monoclinic CuAg2C3N3SeS2 in Cm
functional: CAM-B3LYP
remark: doubtful: it includes the strain energy of another functional's geometry
ΔE_mix vs. Cm CuAg2C3N3S3 and Cm CuAg2C3N3Se3: -1.806 meV atom⁻¹

monoclinic CuAg2C3N3Se2S in Cm
functional: HSE
remark: doubtful: it includes the strain energy of another functional's geometry
ΔE_mix vs. Cm CuAg2C3N3S3 and Cm CuAg2C3N3Se3: 3.037 meV atom⁻¹